Calculated properties

According to GGA-PBEsol, a neutral Br vacancy in K4Cl3Br (R-3m) (under +1% of biaxial strain in the (0001) plane ({111} on the underlying cubic axes), 32-atom cell) (remark: doubtful) has a net spin moment of the cell of 0.997 μB.
At the r²SCAN+D3(BJ) level, a nanosheet of Sb2SSeTe (R3m) (layer number N = 1) shows an energy of formation of -0.13 eV per atom.
According to PBE+D3(BJ), ordered Zr0.5Ti0.5Se2 (P2/m) has an energy of formation of -1.22 eV per atom.
According to MACE-MPA-0 (machine-learned potential), neutral Cu at an interstitial site (Cu_i) in Y3InN4 (Pmmm) (pure-element reservoirs, 32-atom supercell) has a defect formation energy of 3.67 eV.